DFT results

Compound, System, Functional, d(N–O) to the closest O atom [Å], N–O stretching force constant for the nearest O atom [eV/Å²], d(N–Ga) to the closest Ga atom [Å], N–Ga stretching force constant for the nearest Ga atom [eV/Å²], d(N–Ga) for the 2nd closest Ga atom [Å], N–Ga stretching force constant for the 2nd nearest Ga atom [eV/Å²]
monoclinic Ga₂O₃, "point defect Nᵢ, charge state q = 0, spin S = 1/2", DFT-r2SCAN, 1.34, 39.7, 1.89, 14.6, 1.94, 11.4